DFT results

Crystal	Symmetry	System	Method	Remark	Result
fluorine-terminated (101) surface of α-cristobalite SiO2 with 4.9 F atoms/nm²	-	N atom (in C9H17N2Zr; bonded to 2 C and Zr; one of 2 alike) of reacted ZrCp(NMe2)3 (split into C9H17FN2Zr (with F from the slab, with no bond to the surface) and C2H6N (on Si)), surface coverage 0.61 nm⁻²	r2SCAN ΔSCF on r2SCAN+rVV10 geometries	not checked against measurements; other products may be lower	ΔE_B(N 1s) referenced to the mean of 3 N atoms bonded to 2 C and Zr in gas-phase CpZr(NMe2)3 0.51 eV; initial-state part of the N 1s shift (relative to N bonded to 2 C and Zr in gaseous ZrCp(NMe2)3, a mean over 3 such atoms) 0.93 eV; final-state (screening) part of the N 1s shift (relative to N bonded to 2 C and Zr in gaseous ZrCp(NMe2)3, a mean over 3 such atoms) -0.42 eV
single Co adatom on the Mo(110) surface whose outermost layer is one-quarter Ta	-	-	transition-state theory on r2SCAN+rVV10	not checked against measurements; functionals disagree on its spin; the added element's arrangement is assumed	per-path rate constant for hopping in the lowest-barrier direction at 25 °C 930 s⁻¹; per-path rate constant for hopping in the lowest-barrier direction at 100 °C 72000 s⁻¹; per-path rate constant for hopping in the lowest-barrier direction at 250 °C 1e+07 s⁻¹; per-path rate constant for hopping in the lowest-barrier direction at 400 °C 1.6e+08 s⁻¹
amorphous In-Ga-Zn oxide (In:Ga:Zn = 5:1:3)	-	O atom (bonded to 2 In and 1 Ga; 3.18 Å from the defect) at an O vacancy with one H 2.5 Å away (charge -1; as H on metal; the missing O was bonded to 3 In and 1 Zn; the metals nearest to the vacant site are In at 1.6 Å, In at 1.8 Å, Zn at 2.7 Å, In at 2.7 Å and In at 3.3 Å)	HSE06 on r2SCAN geometries	such values missed their lab check; a learned potential made the glass; metals trap two of the electrons, and in HSE06 such forms are almost never as stable as charge +1	nuclear quadrupole coupling constant C_Q of ¹⁷O 3.76 MHz
clean Si(001)-(2×1) surface	-	band of the Ge-O stretch of OH bonded to Ge (one mode per cell) at the reacting site after the step H2O(g) → OH* + H* (at neighbouring atoms of two dimers in one row (bare Ge and bare Ge)), simulation cell of 2.4 nm²	rev-vdW-DF2	the product may have lower forms	bond length averaged over the stretching bonds 1.826 Å
β-Si3N4(0001) with 6.0 OH and 6.0 NH per nm²	-	etch step (*N)2(*NH)SiF + HF(g) + HF(g) → (*N)2SiF2···*NH2 + HF(g) (HF adding across the Si-N back bond (to *NH), with a second HF as the proton's relay), 1.50 nm² cell	transition-state theory on HSE06-D3(BJ)//r2SCAN+rVV10	r2SCAN+rVV10 missed its lab check on barriers; a higher saddle may lie on the way; the products lie above the transition state; the surface is metastable, as it has a lower form	log10 of the forward rate constant (s⁻¹) at 25 °C, starting from the adsorbed reactant -3.4
CH3O on Ir(111) with 2.9 preadsorbed CH2CHCH2 per nm²	-	A = 1.03 nm²	rev-vdW-DF2	-	shortest O–Ir bond length between adsorbate and surface 2.01 Å; maximum C-H bond length within the adsorbate 1.12 Å; intramolecular C–O bond length of the adsorbed species 1.40 Å
otherwise H-covered 3C-SiC(001)-2×1	-	reaction H(g) + CH3* → CH4(g) (abstraction by a radical) at a surface Si atom, a neighbouring Si bears H, 1.52 nm² cell	transition-state theory on rev-vdW-DF2//r2SCAN+rVV10	r2SCAN+rVV10 missed its lab check on barriers; a higher saddle may lie on the way; the surface has already gained unpaired spins	base-10 logarithm of the rate constant (s⁻¹) at 1100 °C, with the adsorbed state as the initial state 9.5; base-10 logarithm of the rate constant (s⁻¹) at 1350 °C, with the adsorbed state as the initial state 10.2; base-10 logarithm of the rate constant (s⁻¹) at 1600 °C, with the adsorbed state as the initial state 10.8
the aqueous cleavage of the Ge-Si bond of GeH3-SiH3 (a cluster model of SiGe) by HF with H3O⁺	-	3 further explicit waters, etchant at 1 mol/L, its parts already together, direct path with no adduct	r2SCAN-D4/SMD//B3LYP-D4	this method missed its lab check; ωB97M-V's barriers for Ge and SiGe are far above those from measured etch rates	Gibbs free energy of activation ΔG‡ at 25 °C for the greatest climb from the reactants or any previously reached minimum 182.5 kJ/mol; decadic logarithm of the Eyring–Polanyi rate per bond in s⁻¹ at 25 °C with the pre-formed etchant complex at 1 mol dm⁻³ -19.2
pristine GaN(10-10)	-	ordered monolayer of the carboxylic acid C13H23F3O2 (R-COOH → RCOO* + H*, R = 12,12,12-trifluorododecyl, H* on a surface anion), 3.04 molecules/nm², 1 per cell	r2SCAN+rVV10 on rev-vdW-DF2 geometries	this kind of calculation missed its lab check; such changes were mostly too negative	work function shift ΔΦ on coating (vacuum-level step, excluding band bending) -0.76 eV
Sn-doped 2H-WS2 (P63/mmc) with 4.17% of W sites substituted (7.7×10²⁰ cm⁻³)	-	bulk layered host, neutral dopant superlattice, pristine r2SCAN+rVV10 lattice constants, dopant site symmetry -6m2	r2SCAN+rVV10	not checked against measurements	avg. NN bond length at the Sn atom 2.534 Å; distance of Sn from the ideal lattice position 0.00 Å; mean NN distance d_NN of the replaced atom (undoped host) 2.409 Å
Ti2CN	I41/amd	O at a vacancy trap on the N sublattice, O neighboring 6 Ti, incl. N vacancy formation, μ_O from O2(g), μ_N from pure N	DFT (r2SCAN)	not checked against measurements	E_sol (no ZPE) -1.97 eV; solution energy E_sol including zero-point energy -1.95 eV
Si-O bond breaking by H3PO4(aq) in SiO2 modeled as a Si(OSiH3)(OH)2-OSiH3 cluster	-	without additional explicit water molecules, etchant 1 mol L⁻¹, associative route	ωB97M-V/SMD//B3LYP-D4	this method missed its lab check	Gibbs free energy of activation ΔG‡ at 25 °C for the greatest climb from the reactants or any previously reached minimum 78.5 kJ/mol; log10 of the pseudo-first-order Eyring rate constant per bond in s⁻¹ at 25 °C and 1 mol/L etchant -1.0; decimal logarithm of the second-order Eyring rate coefficient per bond in dm³ mol⁻¹ s⁻¹ at 25 °C and infinite dilution -1.0
Al8SbAs7	F-43m	S atom occupying a Sb lattice site (S_Sb), chemically ordered alloy, growth conditions giving the lowest formation energy, Δμ(S) = -2.07 eV, Δμ(Sb) = -0.54 eV with respect to elemental S and Sb	r2SCAN with HSE06 band edges + a hydrogenic model with r2SCAN's band mass	not checked against measurements	E_form at the VBM (q = 0) 0.59 eV
amorphous Y2O3	-	one He atom, at one cell's lowest site, centred 2.35 Å from the nearest atom of the undisturbed glass, closest contact He to Y 2.45 Å	r2SCAN on r2SCAN+rVV10 geometries	not checked against measurements; a learned potential made the glass	E_sol (vs. free gas, < 0 if bound) 0.32 eV
sinoite (Si2N2O)	-	N-on-O antisite adjacent to a C atom occupying a N lattice site (N_O–C_N), charge -1, spin 1/2, about C1 symmetry, nucleus: Si with 3 N at 1.62 to 1.76 Å and 1 C at 1.82 Å, 1.82 Å from the atom with the most spin	PBEsol on HSE06 geometries	the isotropic part lacks core polarization	isotropic hyperfine constant a(²⁹Si) 18.4 MHz; ²⁹Si anisotropic hyperfine parameter b (with A∥ = a + 2b) 0.53 MHz
AlAs	F-43m	under equibiaxial tensile strain in the (111) plane, relaxed along the normal	RPBE	not checked against measurements	first-peak true stress of the perfect crystal in biaxial tension 11.9 GPa; engineering strain at the ideal biaxial strength 20 %